Simulation summary

We ran ωB97X-D3(BJ) on gaseous Pd(OAc)2 (name: bis(acetato)palladium) and found that its center-to-ligand Pd-O separation is 2.039 Å, its smallest angle between two Pd–O bonds at the same Pd atom is 64 deg and its widest angle at palladium between two Pd–O bonds is 180 deg.
When gaseous PdO⁻ (doublet, anion of: palladium monoxide) is calculated with ωB97X-D3(BJ), the Pd–O distance is 1.832 Å.
When gaseous Pd(OH)⁻ (singlet, anion of: hydroxopalladium) is calculated with ωB97X-D3(BJ), the Pd–O distance is 2.023 Å.
When gaseous Pd(OAc)2⁺ (doublet, cation of: bis(acetato)palladium) is calculated with ωB97X-D3(BJ), the center-to-ligand Pd-O separation is 2.000 Å, the smallest angle between two Pd–O bonds at the same Pd atom is 64 deg and the widest angle at palladium between two Pd–O bonds is 180 deg.